crystal, space group, measured, functional, computed E_gap [eV]
rock-salt BaS, Fm-3m, "band gap = 3.8 eV (rock salt, indirect)", GW (G0W0 from LDA), 3.58
Al3GaO8Zn2, No. 166, -, HSE06@PBE, 5.48